First-principles data

| compound | space group | case | functional | remark | result |
|---|---|---|---|---|---|
| Sr3Zn4Si2 | C2/m | - | r2SCAN | - | heat of formation -0.4 eV atom⁻¹ |
| orthorhombic Ce1 Cu2 La3 O8 | Amm2 | at 6 GPa | r2SCAN | doubtful: the average over energy may be far from the value at the Fermi level itself, and can even change the other way | density of electronic states g(E) within roughly 0.4 eV on either side of the Fermi level 0.499 states/eV per atom |
| Cr<sub>3</sub>Pd<sub>7</sub> | C2/m, no. 12 | ferromagnetically ordered | r2SCAN | - | heat of formation -0.1 eV atom⁻¹ |
| β-IrTi | Pm-3m, no. 221 | external pressure of 4 GPa | r2SCAN | - | density of electronic states g(E) within roughly 0.2 eV on either side of the Fermi level 1.675 states/eV per atom |